Computed values

Q: What does r2SCAN-D4//ωB97X-D3(BJ) give for the electron-induced fragmentation of a free ZrCl₃(O₂CH) molecule into ZrCl₃ + O₂CH⁺ + 2e⁻ with the ion in a rearranged structure (remark: not checked against measurements)?
A: The minimum energy thermochemically required for the reaction at 0 K is 12.80 eV.

Task: estimate the B2GP-PLYP-D3(BJ)//ωB97X-D3(BJ) result for the gas-phase dissociative ionization e⁻ + GaMe2(NHMe) → GaMe2⁺ + NHMe + 2 e⁻ (remark: not checked against measurements).
Answer: minimum energy thermochemically required for the reaction at 0 K 9.58 eV